Within BEEF-vdW, cubic intermetallic ScAu2Ga [Fm-3m] is found to have a ΔHf of -0.57 eV per atom.